Calculated properties

PET-OMat-S (machine-learned potential) predicts that SrAgLiGe2 in I-4m2, #119 (constrained to the SrAgCuGe2 lattice) has a minimum optical phonon frequency ω_min at the Γ point (imaginary modes negative) of 74.86 cm-1. DFT-r2SCAN gives CaCu2Sn in R-3m, #166 (constrained to the CaPd2Sn lattice) a minimum optical phonon frequency ω_min at the Γ point (imaginary modes negative) of 37.01 cm-1, a ρph(300 K) in the ab plane of 15.89 μΩ-cm, a c-axis ρe-ph at 300 K of 70.29 μΩ-cm, a dimensionless electron–phonon coupling λel-ph of 0.326 and an average distance an electron travels between collisions at 300 K of 11.45 nm. PET-OMat-S (machine-learned potential) predicts that Ag2SiSe2Te in Cmc21, #36 has a minimum optical phonon frequency ω_min at the Γ point (imaginary modes negative) of 24.56 cm-1, an average κL at 300 K of 0.420 W m⁻¹ K⁻¹ and an orientation-averaged phonon thermal conductivity at 300 K for isotopically pure material of 0.424 W m⁻¹ K⁻¹. DFT-r2SCAN predicts that GeSiO4 in Cmmm has a minimum optical phonon frequency ω_min at the Γ point (imaginary modes negative) of 196.0 cm-1, an average κL at 300 K of 54.65 W m⁻¹ K⁻¹ and an orientation-averaged phonon thermal conductivity at 300 K for isotopically pure material of 57.41 W m⁻¹ K⁻¹. rVV10 predicts that sulphur in Cmme, #67 (remark: doubtful: it relaxed to a cell whose proportions differ from the given one's by over 8%) has a minimum optical phonon frequency ω_min at the Γ point (imaginary modes negative) of 76.65 cm-1. DFT-PBEsol gives Si3Ge2Sn in I-4m2, #119 (under 2 GPa pressure) a minimum optical phonon frequency ω_min at the Γ point (imaginary modes negative) of 57.79 cm-1, an average κL at 300 K of 22.03 W m⁻¹ K⁻¹, a lattice contribution to the thermal conductivity normal to the c axis at 300 K of 25.89 W m⁻¹ K⁻¹ and an orientation-averaged phonon thermal conductivity at 300 K for isotopically pure material of 24.14 W m⁻¹ K⁻¹. PET-OMAD-S (machine-learned potential) predicts that TiNbW2N4 in Amm2 has a minimum optical phonon frequency ω_min at the Γ point (imaginary modes negative) of 158.4 cm-1. DFT-r2SCAN gives antifluorite rubidium monoxide a minimum optical phonon frequency ω_min at the Γ point (imaginary modes negative) of 108.0 cm-1, an average κL at 300 K of 2.800 W m⁻¹ K⁻¹ and an orientation-averaged phonon thermal conductivity at 300 K for isotopically pure material of 2.806 W m⁻¹ K⁻¹. DFT-PBEsol predicts that Ti4Zn in I4/mmm (+2.4% biaxial strain in the (100) plane) has a minimum optical phonon frequency ω_min at the Γ point (imaginary modes negative) of 95.34 cm-1. DFT-r2SCAN gives LaCuAl2Ga in I4mm, #107 a minimum optical phonon frequency ω_min at the Γ point (imaginary modes negative) of 107.9 cm-1. SOGGA predicts that GaAlBiSb in Cc, #9 (+4.5% shear, axes [001] and [010]) has a minimum optical phonon frequency ω_min at the Γ point (imaginary modes negative) of 37.20 cm-1. optB86b-vdW gives zinc telluride in P6422, #181 a minimum optical phonon frequency ω_min at the Γ point (imaginary modes negative) of 48.80 cm-1. MACE-MPA-0 (machine-learned potential) predicts that BaCu2 in P6/mmm has a minimum optical phonon frequency ω_min at the Γ point (imaginary modes negative) of 95.01 cm-1. DFT-r2SCAN gives ZnIn2TiO6 in R3, #146 ([0001] axis strained uniaxially by -1.5%) a minimum optical phonon frequency ω_min at the Γ point (imaginary modes negative) of 107.6 cm-1, a mean clamped-ion dielectric constant of 4.868, a directionally averaged long-wavelength refractive index of 2.206 and a birefringence Δn (ne − no) of -0.124. rVV10+U+SOC predicts that CeSnO4 in P4/mmm, #123 ((001) biaxial strain, ε∥ = -4.5%, ε⊥ = 0) has a minimum optical phonon frequency ω_min at the Γ point (imaginary modes negative) of -282.6 cm-1. DFT-HSE06 gives TaPd in P4/nmm (+1.6% uniaxial strain along [100]) a minimum optical phonon frequency ω_min at the Γ point (imaginary modes negative) of 136.4 cm-1.